Calculated properties

Formula	Space group	System	Method	Remark	Result
amorphous TiO2 film surface with an areal OH density of 4.1/nm²	-	reaction O-[C5H13O2Si]* + Hf(NMe2)4 → O-Hf(NMe2)3* + [C5H13O2Si]NMe2* (Hf(NMe2)4 = tetrakis(dimethylamido)hafnium) at a full inhibitor layer of trimethoxy(propyl)silane (bound by Si(nPr)(OMe)3 + H* → SiC5H13O2* + CH4O; 2.0 per nm²), less one molecule per cell,, 1.46 nm² cell	rev-vdW-DF2//r²SCAN+rVV10	not checked against measurements; an unconfirmed saddle; one patch of a glass that a learned potential made	ΔE_TS (vs. separated reactants) 0.62 eV; E_a from the adsorbed state 1.49 eV
reaction of the adsorbed tetramethylethylenediamine complex Co(tmeda)Cl2 with adsorbed AlH(CH3)2 to yield the adsorbates Co(tmeda)Cl and AlH(CH3)2Cl on CoAl(110) terminated by aluminum and cobalt	-	tmeda: tetramethylethylenediamine	optB88-vdW//rev-vdW-DF2	the same calculation in rev-vdW-DF2 missed its lab check; only an estimate, as no saddle converged; further bonds break past the saddle	transition-state energy relative to the separately adsorbed reactants 0.21 eV
reaction LaO(OH)(g) + e⁻ → La(OH)⁺(g) + O(g) + 2e⁻	-	-	ωB97M-V//ωB97X-D3(BJ)	not checked against measurements	thermochemical onset at 0 K 12.46 eV
EtOH adsorbed on hydroxylated monoclinic HfO2(001), with 7.6 bridging OH per nm²	-	coverage 0.95 per nm², intact	r²SCAN+rVV10	-	E_def(surface) 0.35 eV; E_def(adsorbate) 0.05 eV; interaction energy (E_int) of the distorted fragments, adsorbate and surface -1.62 eV; E_ads,nl (nonlocal dispersion part of the adsorption energy) -0.29 eV
PF3(ads) on CN-precovered Rh(111) with a CN areal density of 2.0 × 10^14 cm⁻²	-	1.01 nm² cell	rev-vdW-DF2	-	shortest interfacial P–Rh bond, adsorbate P to surface Rh 2.14 angstrom; F-P bond length of the adsorbed species 1.57 angstrom
glassy InGaZnO4	-	In atom (neighbours O at 2.05, 2.10, 2.11, 2.25, 2.33 and 2.64 Å; nearest metal Zn at 3.12 Å; 3.57 Å from the defect) at interstitial H (charge 0; as H on metal; nearest metals Zn at 1.7 Å, Zn at 2.7 Å, Zn at 2.8 Å, Ga at 2.9 Å and Zn at 3.0 Å)	LAK on r²SCAN geometries	a learned potential made the glass; the isotropic part lacks core polarization; this form is never the stable one in HSE06	Fermi contact term for ¹¹⁵In -27.6 MHz; ¹¹⁵In HFCC (smallest-magnitude principal component) -27.4 MHz; principal value of A(¹¹⁵In) with the second-largest magnitude -27.5 MHz; ¹¹⁵In hyperfine coupling tensor principal component (largest in magnitude) -28.0 MHz
InP(001)-2×2:H	-	reaction Zn(CH3)2(g) + H* → ZnCH3* + CH4(g) (exchange with a surface group; the molecule's C atom bonds to the surface group's H atom, and the rest of the molecule stays on the surface) at a surface P atom, one H on each dimer, 1.39 nm² cell	RPBE//r²SCAN+rVV10	not checked against measurements	activation barrier from the adsorbed state 0.96 eV; relative energy of the transition state (zero = separated reactants) 1.21 eV; reverse activation barrier measured from the adsorbed final state 2.00 eV; effective energy barrier including the desorption step (largest climb from any state to any later state) 1.21 eV
W	Im-3m	Pt on W's site	PBEsol + defect scattering theory	-	dilute-limit defect resistivity per at.% 9.51 μΩ cm per at.%
the sublimation Ga2(C7H8NO)2(Me)4(s) → Ga2(C7H8NO)2(Me)4(g) (C7H8NO has SMILES CC([O-])c1ccccn1)	-	molecular crystal, space group P2/c, 2 formula units per primitive cell	r²SCAN-D4//rev-vdW-DF2	the same calculation in rev-vdW-DF2 missed its lab check on differences between like compounds	static energy of sublimation ΔE_sub, phonons and molecular vibrations excluded 146.4 kJ mol⁻¹; heat of sublimation at 298 K (approximated as static energy − 2RT) 141.5 kJ mol⁻¹; dispersion component (D4) of the static energy of sublimation 95.0 kJ mol⁻¹
amorphous SiO2 film surface with an areal OH density of 4.1/nm²	-	reaction O-H* + RuO4 → O-RuO3(OH)* at a full inhibitor layer of CF3COOH (bound by CF3COOH + OH* → C2O2F3* + H2O; 3.4 per nm²), 1.45 nm² cell, gas at 10 Pa	transition-state theory on optB88-vdW//r²SCAN+rVV10	not checked against measurements; one patch of a glass that a learned potential made; the product can fall back, so it assumes a further step that takes 1 s; the slab has a lower form; with estimated vibrations	log10 of the net turnover frequency in s⁻¹ at 150 °C, neglecting competing reactions -28.1; log10 of the net turnover frequency in s⁻¹ at 250 °C, neglecting competing reactions -25.0; log10 of the net turnover frequency in s⁻¹ at 350 °C, neglecting competing reactions -22.9
wurtzite GaN	P63mc	Zn migration by the interstitial mechanism, path: the lowest for long-range travel within one plane, charge +2	PBEsol	not checked against measurements	activation barrier for hopping 1.01 eV
corundum (aluminum(III) oxide)	-	Ge(Al), charge +1, atom: O with 1 Ge at 1.85 Å and 3 Al at 1.89 to 2.02 Å, 1.8 Å from the defect	r²SCAN ΔSCF	such values missed their lab check	ΔBE(O 1s) vs. defect-free bulk 0.87 eV; initial-state O 1s binding-energy shift with respect to the pristine crystal 1.17 eV; core-hole screening component of the oxygen 1s XPS chemical shift vs. the defect-free crystal -0.30 eV
gas-phase dissociation Sb(OEt)3 → Sb(OEt)2 + OEt	-	-	PBE0-D3(BJ)//ωB97X-D3(BJ)	not checked against measurements; a structure keeps a stray imaginary mode	BDE at 0 K 3.04 eV
elemental silicon	Fd-3m, no. 227	C_i at the core of the undissociated screw dislocation, Burgers vector 1/2⟨110⟩, line along ⟨110⟩, core structure: glide set, reconstructed with a double period, one defect per 15.4 Å of line	HSE06 on r²SCAN geometries	the same calculation in r2SCAN missed its lab check	binding energy to the dislocation in charge state 0 (positive = attractive) 2.26 eV
zinc-blende GaP	F-43m	B on Ga's site, neutral	r2SCAN	-	B displacement from the ideal lattice site 0.00 angstrom
amorphous In-Ga-Zn oxide (In:Ga:Zn = 1:2:1)	-	Zn atom (with a share of the trapped electrons; neighbours O at 1.97, 2.02 and 2.22 Å; nearest metal Ga at 2.44 Å; 2.02 Å from the defect) at an O vacancy holding one H (charge -1; as H on metal; the missing O was bonded to 3 Ga; nearest metals Ga at 1.4 Å, Zn at 2.0 Å, Ga at 2.3 Å, Zn at 3.0 Å and Ga at 3.2 Å)	r2SCAN	such values missed their lab check; a learned potential made the glass; metals trap two of the electrons, and in HSE06 such forms are almost never as stable as charge +1; the sign means little, as η is near 1	zinc-67 quadrupolar coupling C_Q -28.4 MHz; EFG asymmetry parameter η 0.91
the reaction NH3* + Cl* → NH2* + HCl* on Si-terminated hexagonal MoSi2(10-11)	-	-	RPBE//rev-vdW-DF2	the barrier may be too low, as DFT didn't follow the whole path	transition-state energy relative to the separately adsorbed reactants 1.14 eV
AlN(0001) with θ(NH2) = 0.75 and θ(NH3) = 0.25 per top-layer Al atom	-	reaction MoCl5 → MoCl4(NH)* + Cl* (in which its Mo-Cl bond parts, with what it took from the surface in brackets), 1.00 nm² cell, gas at 10 Pa	transition-state theory on rev-vdW-DF2//r²SCAN+rVV10	this method missed its lab check on sticking probabilities; includes a surface proton's move; other bonds change too; the polar slab has an unscreened field; with estimated vibrations	log10[k(250 °C)/s⁻¹] for the adsorbed precursor state reacting 0.2
ruthenium solute at the Σ11[1-10](113) symmetrical tilt grain boundary in face-centered cubic iridium	-	substituting for Ir 2.3 Å from the boundary plane, one solute atom per 0.86 nm²	r2SCAN	this method missed its lab check	solute binding energy relative to a substitutional site in bulk Ir, negative if bound -0.01 eV
aqueous silicon nitride etch step in which water breaks the Si-N bond of the model cluster Si(NH2)3-NH2 with the help of ethylene diamine	-	3 further explicit waters, etchant at 1 mol/L, associative path	ωB97M-V/SMD//B3LYP-D4	this method missed its lab check; ωB97M-V's Si-N barriers are far below those from measured etch rates	gas-phase electronic contribution to the activation free energy at 25 °C -21.2 kJ mol⁻¹; continuum solvation contribution to ΔG‡ at 25 °C 11.8 kJ mol⁻¹; ΔZPE term of the free-energy barrier ΔG‡ at 25 °C 11.1 kJ mol⁻¹; thermal enthalpy part of the Gibbs energy barrier at 25 °C -7.1 kJ mol⁻¹; ΔG‡ − ΔH‡ at 25 °C (entropic term, −TΔS‡) 66.2 kJ mol⁻¹
tetragonal zirconium(IV) oxide	-	La(Zr), in the growth that favours it most, with chemical potentials relative to the elements of -8.09 eV for La and -8.96 eV for Zr	r²SCAN with HSE06 band edges	not checked against measurements	formation energy in the -1 charge state with the Fermi level at the valence band maximum 3.69 eV; defect formation energy at mid-gap 0.84 eV
silicon-terminated (111) face of fluorite-structured NiSi2 with 4.0 chlorine atoms per square nanometer added at random and subsequently annealed	-	mean of 2 samples, cut with its top layer 0.78 Å above the next (Ni) layer, 151 Å² surface cell	r2SCAN	the samples are probably one ordered structure	mean Si-Cl bond length between added atoms and substrate 2.07 angstrom
polar orthorhombic (space group No. 29) Hf0.5Zr0.5O2 co-substituted with Gd (12.5% of cation sites) and Ce (6.25% of cation sites) plus compensating O-site vacancies (3.12% of O sites)	-	stress-free, one quasi-random Hf13Zr13Gd4Ce2O62 cell	r2SCAN	not checked against measurements; the polar phase is strongly distorted; a more distorted form of the stress-free polar phase is lower	a lattice parameter 5.265 angstrom; b-axis lattice parameter 5.147 angstrom; unit-cell edge c 5.165 angstrom
sublimation In2(C6H14NO)2(Me)4(s) → In2(C6H14NO)2(Me)4(g) (C6H14NO has SMILES CNCC(C)(C)C[O-])	-	molecular crystal, space group P21/c, 2 formula units per primitive cell, hypothetical packing copied from the Al analogue	r²SCAN-D4//rev-vdW-DF2	the same calculation in rev-vdW-DF2 missed its lab check on differences between like compounds	static energy of sublimation ΔE_sub, phonons and molecular vibrations excluded 128.3 kJ mol⁻¹; heat of sublimation at 298 K (approximated as static energy − 2RT) 123.3 kJ mol⁻¹; dispersion component (D4) of the static energy of sublimation 79.6 kJ mol⁻¹
surface reaction N2H4* → NH2NH* + H* over Ru(0001) in the presence of 1.9 adsorbed acac groups per nm²	-	1.59 nm² cell, acac: acetylacetonate	harmonic transition-state theory on rev-vdW-DF2	this method missed its lab check on clean surfaces' barriers; the barrier may be far too high, as the path may not begin at the reactant's lowest pose; any barrier to entering the layer is left out	decadic logarithm of the reactive sticking coefficient at 300 °C in the absence of blocking by the layer 0.0
reaction 2 MoO2Cl2(g) + SiH(CH3)3(g) → Mo(s) + MoOCl2(g) + SiCl2(g) + 3 CO(g) + 5 H2(g)	-	-	ωB97M-V with measured sublimation enthalpies	this method missed its lab check	change in enthalpy on reaction, ΔH, at 298 K 5.58 eV
first transition state in the aqueous oxidation of the Si-H bond of Si(SiH3)(SnH3)(OH)-H (a cluster model of SiGeSn) by HO2⁻	-	3 further explicit waters, etchant at 1 mol/L, multistep oxidation; at this point: Si-O forms	B3LYP-D4/C-PCM	-	length of the Si–H bond to the leaving group 1.510 angstrom; magnitude of the unstable-mode frequency 103 1/cm; d(Si–O) of the forming bond 2.411 angstrom; angle θ between the incipient bond and the bond to the leaving group (LG) 175 degrees
SiH adlayer on the Ni-terminated δ-Ni2Si(100) surface (lattice parameters b < a < c)	-	1.05 nm² cell	rev-vdW-DF2	lies above a mixture of thinner and denser layers in rev-vdW-DF2	Φ at 3.8 adsorbates per nm² 4.86 eV; average net Bader charge on each adsorbate at 3.8 nm^-2 0.26 e; Φ at 5.7 adsorbates per nm² 4.68 eV; average net Bader charge on each adsorbate at 5.7 nm^-2 0.25 e
zinc-blende GaAs	F-43m	K on Ga's site, charge -2, K relaxed off the site	HSE06	from a small supercell, whose images affect the defect strongly; rough, as an atom is too loosely held to be harmonic	on-site force constant of K along the softest direction 3.0 eV/Å²; K self-force constant in the principal direction of intermediate stiffness 3.0 eV/Å²; on-site IFC of K (stiffest axis) 8.3 eV/Å²
breakdown of CCCCC already adsorbed on Si-terminated CoSi2(111) into CCCC* and adsorbed C	-	-	harmonic transition-state theory on RPBE//rev-vdW-DF2	the surface itself rearranges; the barrier may be far too high, as the path may not begin at the reactant's lowest pose	log10 of the rate constant of the forward reaction in s⁻¹ at 200 °C -4.2; log10 of the rate constant of the forward reaction in s⁻¹ at 300 °C -1.1; log10 of the rate constant of the forward reaction in s⁻¹ at 400 °C 1.0; log10 of the backward rate constant in site⁻¹ s⁻¹ at 300 °C and unit coverages 9.6
reaction Ti(N(CH3)2)2Cl* + Al(CH3)3Cl* → Ti(N(CH3)2)2(CH3)Cl* + Al(CH3)2Cl* on Al-terminated Al3Ti(110)	-	-	harmonic transition-state theory on rev-vdW-DF2	this method missed its lab check on barriers	log10 k_fwd (s⁻¹ per site, unit coverages) at 200 °C -1.0; log10 k_fwd (s⁻¹ per site, unit coverages) at 300 °C 1.2; log10 k_fwd (s⁻¹ per site, unit coverages) at 400 °C 2.7
amorphous ternary oxide containing indium and zinc in a mole ratio of 1 to 1	-	Zn atom (bonded to 4 O; 3.93 Å from the defect) at an O vacancy (charge 0; the missing O was bonded to 3 In; nearest metals In at 1.8 Å, In at 1.9 Å, In at 2.7 Å, Zn at 3.0 Å and Zn at 3.3 Å)	LAK on r²SCAN geometries	such values missed their lab check; a learned potential made the glass	zinc-67 quadrupolar coupling C_Q -9.6 MHz